* trigonal Ge2Sb2Te5: r2SCAN+rVV10 formation energy from the elements -0.09 eV per atom [experiment: formation enthalpy = -96.16 kJ/mol, or -0.1107 eV/atom (layered tetradymite-like, 298 K, silver-saturated, extrapolated from 455-505 K, EMF of galvanic cells)]
* Zr5Ga3Si (space group P63/mcm, #193): r2SCAN meta-GGA formation energy from the elements -0.67 eV per atom
* CeTa3O9 (space group Ima2): r2SCAN meta-GGA formation energy from the elements -3.23 eV per atom
* Pb2Tm2Te3S2 (space group R-3m, #166): r2SCAN meta-GGA formation energy from the elements -1.38 eV per atom